First-principles data

## orthorhombic Hf0.5Zr0.5O2(100) on amorphous SiO2, Zr atom (bonded to 6 O at 2.13 to 2.74 Å; 1.7 Å from the defect's centre; 3.8 Å into the orthorhombic Hf0.5Zr0.5O2 from the interface) at an O vacancy (charge -2; 3.0 Å into the orthorhombic Hf0.5Zr0.5O2 from the interface) in a stack
HSE06 hybrid DFT results
remark: one small model of the interface; the alloy is an ordered stand-in
intrinsic-atomic-orbital (IAO) charge of Zr (ground state): 1.12 e